| crystal | symmetry | case | functional | remark | result |
|---|---|---|---|---|---|
| ScAl7N8 | Cm | interstitial O, an ordered alloy | r2SCAN with HSE06 band edges | a lower state may be missing; a charge may not be stable; the carriers may be the host's own | highest stable charge 2 e |
| O2(ads) → 2 O(ads) on Rh(111) covered with 2.0 CH2CHCH2 nm⁻² | - | 1.01 nm² cell | harmonic transition-state theory on rev-vdW-DF2 | this method missed its lab check on clean surfaces' barriers | log10 of the forward rate constant in s⁻¹ (200 °C) 12.4; log10 of the forward rate constant in s⁻¹ (300 °C) 12.5; log10 of the forward rate constant in s⁻¹ (400 °C) 12.6; log10 of the backward rate constant in s⁻¹ (300 °C, per site at unit coverages) -10.5 |
| InGaZnO4 in the amorphous phase | - | O atom (bonded to 2 In and 1 Ga; 3.98 Å from the defect) at interstitial H (charge +1; as a hydroxyl; nearest metals Ga at 2.4 Å, Ga at 2.6 Å, In at 2.7 Å, In at 2.8 Å and In at 2.8 Å) | DFT-r2SCAN | not checked against measurements; a learned potential made the glass; without the cell's charged background, about 0.2 eV higher per unit of positive charge; with the core hole its sign may differ | initial-state O 1s binding-energy shift (relative to its element's mean in the defect-free film) -0.41 eV; initial-state O 1s binding-energy shift (relative to the same atom without the defect) 0.08 eV |
| α-quartz silica | - | Ge-P pair (Ge_Si–P_Si), charge 0, spin 1/2, about C1 symmetry, nucleus: Ge with 4 O at 1.78 to 2.12 Å, part of the defect and with the most spin | DFT-HSE06 | this charge is never the stable one | quadrupole coupling eQVzz/h of ⁷³Ge 39.3 MHz; field-gradient asymmetry η 0.21; net spin on the atom (in its Voronoi cell) 0.495 electrons; net s spin on the atom (in its PAW sphere) 0.240 electrons; net p spin on the atom (in its PAW sphere) 0.129 electrons; net d spin on the atom (in its PAW sphere) 0.006 electrons |
| single gas-phase pair of neutral Al and Y atoms | - | lowest electronic state found, relative to the separate atoms | scalar-relativistic MP2 | not checked against measurements | interaction energy (0.25 Å apart) 5898.4 eV; interaction energy (0.3 Å apart) 3840.7 eV; interaction energy (0.35 Å apart) 2632.0 eV; interaction energy (0.4 Å apart) 1887.8 eV; interaction energy (0.45 Å apart) 1398.2 eV; interaction energy (0.5 Å apart) 1043.3 eV |
| (100)-oriented Cu2O carrying 5.6 OH/nm² in bridge sites (simulating copper's native oxide) relative to an amorphous SiO2 substrate carrying 4.1 OH/nm² | - | initial uptake of MoCl5 after the inhibitor aniline (100 Pa; a layer with a one-molecule gap in each cell wherever it stays), precursor at 10 Pa | transition-state theory on HSE06-D3(BJ)//r2SCAN+rVV10 (no better than guessing on published processes) | r2SCAN+rVV10 missed its lab check on sticking probabilities; first steps on ideal surfaces, not a film's selectivity; one patch of a glass that a learned potential made; the slab has a lower form; this approach missed its lab check on selectivity; uptake on SiO2 may be too low; uptake on oxidised Cu is rough | log10 of the uptake rate on oxidised Cu over that on SiO2 (250 °C) 0.3; log10 of the uptake rate on oxidised Cu over that on SiO2 (400 °C) 0.9; log10 of the uptake rate on oxidised Cu over that on SiO2 (550 °C) 0.9 |
| polar orthorhombic (Pca21) Hf0.5Zr0.5O2 with Al on 3.12% of the cation sites and F on 1.56% of the anion sites | - | stress-free, one quasi-random Zr16Hf15AlO63F cell, uniform polarization reversal with the polar and spacer layers swapping roles | DFT-r2SCAN | not checked against measurements; another path to the same state is lower | switching barrier 59.8 meV per formula unit |
| disordered RuO2 layer on Ru(0001), with 3.8 OH per nm² (a model of ruthenium's native oxide) | - | reaction HfCl4 → HfCl3* + Cl* at a full inhibitor layer of (dimethylamino)trimethylsilane (bound by SiMe3(NMe2) + H* → SiC3H9* + C2H7N; 2.5 per nm²), less one molecule per cell,, 1.57 nm² cell, gas at 10 Pa | transition-state theory on optB88-vdW//r2SCAN+rVV10 | not checked against measurements; its electronic state is in doubt; one patch of a glass that a learned potential made; the product can fall back, so it assumes a further step that takes 1 s; with estimated vibrations | log10 of the net rate per site in s⁻¹, ignoring competing reactions (150 °C) -5.9; log10 of the net rate per site in s⁻¹, ignoring competing reactions (250 °C) -4.7; log10 of the net rate per site in s⁻¹, ignoring competing reactions (350 °C) -4.0 |
| gas-phase dissociative electron attachment e⁻ + BH2Ph → BHPh⁻ + H | - | - | r2SCAN-D4//ωB97X-D3(BJ) | not checked against measurements | thermochemical threshold energy at 0 K 3.42 eV |
| amorphous In-Zn oxide (In:Zn = 1:3) | - | Zn atom (bonded to 4 O; 2.29 Å from the defect) at interstitial H (charge +1; as a hydroxyl; nearest metals Zn at 2.3 Å, Zn at 2.4 Å, Zn at 2.5 Å, Zn at 2.6 Å and Zn at 2.7 Å) | DFT-r2SCAN | not checked against measurements; a learned potential made the glass; without the cell's charged background, about 0.2 eV higher per unit of positive charge; with the core hole its sign may differ | initial-state Zn 1s binding-energy shift (relative to its element's mean in the defect-free film) 0.18 eV; initial-state Zn 1s binding-energy shift (relative to the same atom without the defect) 0.35 eV |
| a regular O atom near the interface of amorphous HfO2 on amorphous InGaZn4O7 | - | 2.0 Å into the amorphous InGaZn4O7 from interface 2, total charge +1, reaction: O-H → H on another O, sought towards the channel's middle | DFT-HSE06 | one path at one site in one model; not checked against measurements | reverse barrier 1.18 eV |
| ZrO2, tetragonal, S.G. P42/nmc, cation sites 6.25% Si and 6.25% Ce | - | stress-free, one quasi-random Zr28Si2Ce2O64 cell | r2SCAN+rVV10 | the tetragonal cell is distorted, and is tetragonal only on average | mean Bader charge of Si 3.31 e; mean Bader charge of Zr 2.70 e; mean Bader charge of Ce 2.43 e; mean Bader charge of O -1.36 e |